Simulation summary

LiGaSe2 (lithium gallium selenide) (R3m) (Pm order with 50% unlike pairs) was studied in PBEsol, where its energy difference ΔE with respect to the R3m ordered configuration equals -0.005 meV per atom.
Within optB88-vdW, Ge4SeS3 (Cm) (remark: doubtful: it includes the strain energy of another functional's geometry) is found to have an energy difference ΔE with respect to the R3m ordered configuration of -1.882 meV per atom.
CuAu-ordered Ga2PAs (P-4m2) was studied in PET-OMat-S (machine-learned potential), where its energy difference ΔE with respect to the R3m ordered configuration equals -1.634 meV per atom.
Within LDA, Ga2PSb (F-43m) (remark: doubtful: it includes the strain energy of another functional's geometry) is found to have an energy difference ΔE with respect to the R3m ordered configuration of 0.296 meV per atom.
Within optB88-vdW, Zn2SSe (Ima2) is found to have an energy difference ΔE with respect to the R3m ordered configuration of -1.370 meV per atom.
In2PAs (P-4m2) was studied in optB88-vdW, where its energy difference ΔE with respect to the R3m ordered configuration equals -1.258 meV per atom.
Cd2SeTe (F-43m) was studied in PBEsol, where its energy difference ΔE with respect to the R3m ordered configuration equals 0.102 meV per atom.
InGaN2 (Ima2) was studied in PET-MAD-S 1.6 (machine-learned potential), where its energy difference ΔE with respect to the R3m ordered configuration equals -15.77 meV per atom.
Within PBE, Mg4Zn3O7 (magnesium zinc oxide) (R-3m) (R-3m order with 14% unlike pairs) is found to have an energy difference ΔE with respect to the R3m ordered configuration of 1.522 meV per atom.
Y3Sc4N7 (yttrium scandium nitride) (R-3m) (R-3m order with 43% unlike pairs) was studied in SCAN (remark: doubtful: it includes the strain energy of another functional's geometry), where its energy difference ΔE with respect to the R3m ordered configuration equals -1.473 meV per atom.
YAlN2 (yttrium aluminum nitride) (Ima2) was studied in PBEsol (remark: doubtful: it includes the strain energy of another functional's geometry), where its energy difference ΔE with respect to the R3m ordered configuration equals -18.23 meV per atom.
Within PW91, Sc4In3N7 (scandium indium nitride) (R-3m) (R-3m order with 29% unlike pairs) (remark: doubtful: it includes the strain energy of another functional's geometry) is found to have an energy difference ΔE with respect to the R3m ordered configuration of 0.550 meV per atom.